Calculated properties

Within PBEsol+DMFT, neutral antisite Sc on the Co sublattice (Sc_Co) in ScCoNiGa (F-43m) (32-site supercell) is found to have a largest long-lived d-shell local moment in the paramagnetic state of 0.597 μB and a maximum equal-time d-shell moment of 1.474 μB.